Within GGA-PBE, orthorhombic GePd is found to have a density of states within about 0.4 eV of the Fermi level of 0.287 states/eV per atom. Within GGA-PBE, intermetallic MnFePtCo9 (space group No. 156) (+1% isotropic strain within the (0001) plane) is found to have a density of states within about 0.4 eV of the Fermi level of 1.270 states/eV per atom, a spin polarisation near the Fermi level of -50.78 %, a largest spin moment on one atom of 3.072 μB, an energy relative to the unstrained cell of 2.653 meV/atom and a mean in-plane stress, positive in tension of 3.684 GPa. Bi5Ga6Sb (space group No. 25) ([100] axis strained uniaxially by +0.8%) was studied in DFT-LDA, where its density of states within about 0.4 eV of the Fermi level equals 0.104 states/eV per atom. hafnium tungsten titanium nitride (Hf3WTi2N6) (space group No. 12) was studied in r²SCAN, where its density of states within about 0.4 eV of the Fermi level equals 0.410 states/eV per atom.